First-principles data

Calculations on the reaction of [B(OH)₄]⁻ with C₆H₈O₇ in water to give [B(C₆H₅O₇)(OH)]⁻ and 3 H₂O (ligand, in any protonation state: citrate) with r2SCAN-D4/SMD//B3LYP-D4 with 12 explicit outer waters (remark: not checked against measurements, and ωB97M-V/SMD's mean absolute error on binding constants is 2.5 log units) yield a logarithmic equilibrium constant log K at 25 °C of 5.1.
With PBE0-D3(BJ)/SMD//B3LYP-D4 with 12 explicit outer waters, we obtain for the reaction of [Sb(OH)₄]⁻ with C₆H₈O₇ in water to give [Sb(C₆H₄O₇)(H₂O)₂]⁻ and 2 H₂O (ligand, in any protonation state: citrate) (remark: not checked against measurements, and ωB97M-V/SMD's mean absolute error on binding constants is 2.5 log units) a logarithmic equilibrium constant log K at 25 °C of 13.2.
Calculations on the ligand-exchange equilibrium [Sb(C₂H₃O₂)(OH)₂(H₂O)] + C₂H₄O₂ ⇌ [Sb(C₂H₃O₂)₂(OH)(H₂O)] + H₂O in water (ligand, in any protonation state: acetate) with ωB97M-V/SMD//B3LYP-D4 with 12 explicit outer waters (remark: not checked against measurements, and ωB97M-V/SMD's mean absolute error on binding constants is 2.5 log units) yield a logarithmic equilibrium constant log K at 25 °C of 0.2 and a Δ_rG° at 25 °C of -1.1 kJ mol⁻¹.
Calculations on the aqueous conversion of [WO(OH)₃(H₂O)₂] and C₃H₄O₄ into [WO(C₃H₂O₄)(OH)(H₂O)₂] with elimination of 2 H₂O (ligand, in any protonation state: malonate) with ωB97M-V/SMD//B3LYP-D4 with no outer waters (remark: not checked against measurements, and ωB97M-V/SMD's mean absolute error on binding constants is 9.3 log units) yield a logarithmic equilibrium constant log K at 25 °C of 6.3 and a Δ_rG° at 25 °C of -36.1 kJ mol⁻¹.